{"compound": "shorted metal/Al0.67Sc0.33N/metal structure ((0001)-oriented wurtzite film, Ru(0001) electrodes)", "system": "8 cation planes thick, ordered alloy with zigzag chains of the rarer cation, hcp Ru strained to fit the film, abrupt single-domain model, with 1/3 N added for each outermost cation at its top interface, polarized away from the top interface", "method": "PBEsol with a finer k-mesh on r²SCAN+rVV10 geometries", "remark": "not checked against measurements; includes any change in the interface's reconstruction", "energy change on adding nitrogen to the stoichiometric interface from N2 at 0 K, no correction applied [eV per N added]": 0.77}
{"compound": "zero-bias junction of FE Hf0.5Zr0.5O2(001) (Pca2_1) with Ti-terminated TiN(111) on both sides", "system": "8 cation planes thick, ordered alloy, at -1% biaxial strain, rock-salt TiN strained to fit the film, abrupt single-domain model, polarization counted from cubic fluorite", "method": "r²SCAN+rVV10", "remark": "this method missed its lab check; includes any change in the interface's bonding", "n-type SBH difference between polarization states (away from minus toward the electrode) [eV]": -0.01, "effective screening length λ_eff [Å]": -0.001}
{"compound": "non-crystalline Ga-Zn oxide of metal composition Ga:Zn = 1:1", "system": "Zn atom (bonded to 3 O; to 4 O without the defect; 3.92 Å from the defect) at an O vacancy (charge +2; the missing O was bonded to 2 Ga and 1 Zn; nearest metals Zn at 2.1 Å, Ga at 2.1 Å, Ga at 2.5 Å, Ga at 3.1 Å and Ga at 3.7 Å)", "method": "LAK on r²SCAN geometries", "remark": "such values missed their lab check; a learned potential made the glass; includes a lasting rearrangement of the glass", "⁶⁷Zn NQCC (C_Q) [MHz]": 53.2}
{"compound": "the reaction RhCl(PF3)2* → RhCl(PF3)* + PF3* on Rh(211) precovered with 5.6 Al per nm²", "system": "1.78 nm² cell", "method": "harmonic transition-state theory on rev-vdW-DF2", "remark": "this method missed its lab check on clean surfaces' barriers; may be too fast, as any rise to the separated fragments isn't counted", "base-10 logarithm of the reactive sticking coefficient at 300 °C": 0.0}
{"compound": "CH3N(CH)NH2* → CH3NCH* + NH2* on W(110)", "method": "RPBE//rev-vdW-DF2", "forward activation barrier from the adsorbed reactant [eV]": 0.27}
{"compound": "(-111)-oriented monoclinic ZrO2 after surface hydroxylation (4.5 × 10¹⁴ OH/cm² in bridging sites)", "system": "Br atom (in Br3Zr; bonded to Zr, and to Zr of the surface; accepting an H bond from O) of the adsorbed product of the step O-H* + ZrBr4 → O-ZrBr3* + HBr, areal coverage of 0.75 per square nanometer", "method": "r²SCAN on r²SCAN+rVV10 geometries", "remark": "the product may have lower forms", "Bader atomic charge q(Br) in the electronic ground state [e]": -0.64, "Bader charge on Br in the core-hole state, including the charge of the hole [e]": 0.06, "extra electrons in the adsorbate's Bader volumes with the core hole relative to the ground state (overestimate of charge transfer)": 0.24}
{"compound": "non-crystalline Ga-Zn oxide of metal composition Ga:Zn = 1:5", "system": "O atom (bonded to 5 Zn at 1.99 to 2.34 Å), quenched sample no. 5, free of defects", "method": "LAK on r²SCAN geometries", "remark": "such values missed their lab check; a learned potential made the glass", "oxygen-17 quadrupolar coupling C_Q [MHz]": -1.17}
{"compound": "amorphous-state AlF3", "system": "top Al atom (originally bonded to 5 F) carrying 2 NH3, 1.39 nm² surface cell", "method": "r²SCAN+rVV10", "remark": "one site of one small amorphous model", "Bader charge of the Al atom [e]": 2.61, "Σq_Bader over the ligands [e]": 0.11, "outward relaxation of the Al atom [Å]": 0.06, "shortest Al–surface bond length [Å]": 1.76, "CN of Al to the surface (remaining bonds, excluding ligands)": 3}
{"compound": "the reaction SiH4* → SiH3* + H* on Si-terminated PtSi(011) (axes b < a < c) precovered with 15.8 Si per nm²", "system": "1.58 nm² cell", "method": "optB88-vdW//rev-vdW-DF2", "remark": "not checked against measurements; the surface itself rearranges; the layer rearranges into a lower form than its reference; an adsorbed state may be short-lived; the search may have missed a lower arrangement of the layer", "surface reaction energy ΔE, each adsorbate in its own cell [eV]": -1.48}
{"compound": "one Zr atom on free-standing graphene with a single C vacancy whose 3 rim atoms are replaced by N", "method": "r²SCAN+rVV10", "remark": "not checked against measurements; leaving the opening costs more", "penetration barrier through the sheet from the most stable site [eV]": 2.03}
{"compound": "the reaction Al(Me-amd)Cl2* → Al(Me-amd)Cl* + Cl* on Al/Cu-terminated η2-CuAl(001) (axes b < c < a)", "system": "Me-amd: N,N'-dimethylacetamidinate", "method": "RPBE//rev-vdW-DF2", "remark": "this method puts whole depositions too far uphill", "surface reaction energy ΔE, each adsorbate in its own cell [eV]": -0.33}
{"compound": "a free-standing (110) film of 6 cation layers cut from rutile (P42/mnm) TiO2", "system": "2×1 cell, bare, doped with 1 Al for Ti and 1 interstitial H per 38 Å² cell, dopants in the outermost cation layer", "method": "r²SCAN on r²SCAN+rVV10 geometries", "remark": "the same calculation in r2SCAN+rVV10 missed its lab check", "dopant segregation energy referenced to the central layers of the film (negative values favour segregation) [eV per Al]": -0.206}
{"compound": "AlN(10-10) (clean surface)", "system": "Mo atom (bonded to 6 C) of intact adsorbed Mo(CO)6, areal coverage of 1.08 per square nanometer", "method": "HSE06 ΔSCF on r²SCAN+rVV10 geometries", "remark": "not checked against measurements; a bond of the surface opens; less sure for a transition metal in a compound", "Mo 3d5/2 binding energy shift referenced to Mo bonded to 6 C in gaseous molybdenum hexacarbonyl [eV]": -2.49}
{"compound": "gaseous CoCl2(py)", "system": "name: dichloro(pyridine)cobalt", "method": "G0W0@ωB97X-D3(BJ)//ωB97X-D3(BJ)", "remark": "not checked against measurements", "IE of occupied level 31, numbered from the top with degenerate levels merged [eV]": 17.4, "IE of occupied level 32, numbered from the top with degenerate levels merged [eV]": 18.9, "IE of occupied level 33, numbered from the top with degenerate levels merged [eV]": 21.7, "IE of occupied level 34, numbered from the top with degenerate levels merged [eV]": 23.5, "IE of occupied level 35, numbered from the top with degenerate levels merged [eV]": 25.4, "IE of occupied level 36, numbered from the top with degenerate levels merged [eV]": 26.4}
{"compound": "HfSiO4", "space_group": "I41/amd", "system": "La on Hf's site next to interstitial H, charge +2, spin 1, about C1 symmetry, nucleus: O with 1 Si at 1.65 Å and 1 Hf at 2.09 Å, with the most spin", "method": "HSE06", "remark": "the defect's images may have set the spin's place", "¹⁷O hyperfine coupling (Axx + Ayy + Azz)/3 [MHz]": -29.3, "¹⁷O dipolar hyperfine coupling T (A∥ = a_iso + 2T) [MHz]": -45.4, "e²qQ/h for ¹⁷O [MHz]": -9.17, "ηQ": 0.80, "∫(ρ↑ − ρ↓) dV over the atom's Voronoi cell [electrons]": 0.555, "Ns↑ − Ns↓ in the atom's PAW sphere [electrons]": 0.011}
{"compound": "diffusion of the interstitial C in bulk tetragonal MoSi2", "method": "r²SCAN+rVV10", "remark": "the same calculation in r2SCAN missed its lab check", "migration barrier Em [eV]": 0.53}
{"compound": "clean β-Si3N4(0001) slab", "system": "C atom (bonded to 2 H, N and C; one of 6 alike) of intact adsorbed Ta(NtBu)(NEt2)3, areal coverage of 0.67 per square nanometer", "method": "r²SCAN ΔSCF on r²SCAN+rVV10 geometries", "remark": "its lab check passed, but had no case like this; the surface is metastable, as it has a lower form", "EB(C 1s) (adsorbate-free surface E_vac = 0, calibrated to one experimental line) [eV]": 291.67}
{"compound": "fluorinated wurtzite ZnO(10-10) (F coverage 11.9 nm⁻²)", "system": "In atom (in C2H6In; bonded to 2 C, and to O and F of the surface) of reacted InMe3 (split into C2H6In (on F and O) and CH3 (on Zn)), areal coverage of 0.75 per square nanometer", "method": "HSE06 ΔSCF on r²SCAN+rVV10 geometries", "remark": "not checked against measurements; the surface is metastable, as it has a lower form; other products may be lower", "ΔCEBE(In 3d5/2) relative to In bonded to 3 C in gas-phase InMe3 [eV]": 0.93}
{"compound": "the reaction Ir(CH2CHCH2)(CO)3* → Ir(CO)3* + CH2CHCH2* on Ir(211) precovered with 7.7 NH per nm²", "system": "1.82 nm² cell", "method": "r²SCAN+rVV10//rev-vdW-DF2", "remark": "the same calculation in rev-vdW-DF2 missed its lab check on clean surfaces' barriers; an adsorbed state may be short-lived; it may split as it lands; the barrier may be far too high, as the path may not begin at the reactant's lowest pose", "forward activation barrier from the adsorbed reactant [eV]": 1.05}
{"compound": "CH3CH(CH3)NCHCHNC(CH3)CH3 adsorbed on Al-terminated Ni2Al3(10-11)", "method": "rev-vdW-DF2", "remark": "this method missed its lab check", "formation energy w.r.t. CH4(g) + NH3(g) + H2(g) [eV]": 4.78}
{"compound": "polar orthorhombic (Pca21) ZrO2 with Mg on 3.12% of the cation sites and Mo on 3.12% of the cation sites", "system": "fully relaxed, one Zr30MgMoO64 SQS, lowest unconstrained polarization switching pathway found for 32 f.u.", "method": "r²SCAN+rVV10", "transition-state volume per cation [Å^3]": 34.01, "computed bandgap energy (at the transition state) [eV]": 2.68}
{"compound": "h-BN", "system": "aluminum–carbon defect pair (Al_B–C_B), at the measured lattice, charge 0, spin 1/2, about C1 symmetry, nucleus: C with 3 N at 1.37 to 1.43 Å, part of the defect and with the most spin", "method": "r²SCAN on HSE06 geometries", "remark": "in a test radical the isotropic part was over 25% off the all-electron value", "isotropic HFCC for ¹³C [MHz]": 172, "¹³C anisotropic hyperfine parameter b (A∥ = a + 2b) [MHz]": 67.3}
{"compound": "the aqueous cleavage of the Si-H bond of Si(SiH3)2(OH)-H (a cluster model of silicon) by F⁻ with NH4⁺", "system": "3 further explicit waters, etchant at 1 mol/L, its parts already together, associative path", "method": "r²SCAN-D4/SMD//B3LYP-D4", "remark": "this method missed its lab check", "Gibbs energy of activation at 25 °C taken as the largest increase from the reactants or any preceding minimum [kJ mol⁻¹]": 52.7, "log10 of the pseudo-first-order Eyring rate constant per bond in s⁻¹ at 25 °C and 1 mol/L preassociated etchant": 3.6}
{"compound": "Cu on Si's site near the interface of pseudomorphic Si0.75Ge0.25 on Si(001)", "system": "2.0 Å into the Si0.75Ge0.25 from interface 1, at a site bonded to 4 Si, Fermi level at the VBM of Si0.75Ge0.25, against fcc Cu and Si", "method": "HSE06", "remark": "one site in one model; a hybrid's energy for a metal is a doubtful reference; not checked against measurements", "formation energy for a defect charge of +1 [eV]": 2.69, "formation energy for a defect charge of 0 [eV]": 2.63, "formation energy for a defect charge of -1 [eV]": 2.85, "formation energy for a defect charge of -2 [eV]": 3.57, "formation energy for a defect charge of -3 [eV]": 4.65}